First-principles data

CaCo3V4O12 (Im-3, #204) was studied in DFT-r2SCAN (remark: doubtful: the cells may be in different spin or electronic states, so their differences needn't come from the stated change), where its average DOS within approximately ±0.4 eV of the Fermi level equals 0.492 states/eV per atom and its spin polarisation in the vicinity of the Fermi level equals 75.56 %.

BiVCl6 (R-3, #148) (+2% uniaxial strain along [0001]) was studied in DFT (LDA), where its magnetic moment per atom equals 0.25 μB per atom.

Within TM, Sr2ZrRuO6 (I4/m, #87) (remark: doubtful: it includes the strain energy of another functional's geometry) is found to have a formation energy from the elements of -2.67 eV/atom.

Within HSE06+D3, O (P42/mnm) (at 4 GPa) is found to have a length of lattice vector a of 4.120 angstrom, a c-axis lattice parameter of 3.205 angstrom, a crystal density of 1.954 g/cm³, an average nearest-neighbor distance of 1.206 angstrom, a smallest first-neighbour distance of oxygen of 1.206 angstrom and a longest O bond length in the first coordination shell of 1.206 angstrom. Measurements on O2 (solid, Pm-3n) at ambient pressure find a density of 1.3587 g/cm³ (54.361 K, solid at triple point).

Within DFT-PBEsol, Mn6CAs2 (P-31m, #162) (at 10 GPa) is found to have a B_0 of 256 GPa.

dizirconium carbide (P-3m1, #164) was studied in RPA@r2SCAN, where its formation energy from the elements equals -0.68 eV/atom.

Within OFR2, TaTi3C2Si2 (Pmm2) (at 6 GPa) is found to have a calculated E_gap of 0.00 eV.

Within LAK, CsInMo2O8 (P-3m1, #164) (remark: doubtful) is found to have a reciprocal of the direction-averaged inverse hole effective mass of 3.557 m₀.

Within DFT-HSE06, NaIn2Br3 (C2/m) (C2 order with 50% unlike pairs) is found to have a volume per atom of 33.9 Å^3/atom.

Within DFT-HSE06, PbCd3SeTe3 (Pmm2) (+0.5% biaxial strain in the (001) plane) is found to have a CBM effective mass of 0.27 m₀.

Within DFT-r2SCAN, ordered Rb0.5K0.5HSO3 (P1, #1) (+1.5% uniaxial strain along [001]) is found to have a total energy per atom referenced to zero strain of 0.097 meV per atom and a uniaxial normal stress (compression negative) of 0.388 GPa.

Within rVV10, C8H26Al2N4 (P-1) (remark: doubtful: the cell isn't fully relaxed) is found to have a reciprocal of the direction-averaged inverse hole effective mass of 2.876 m₀.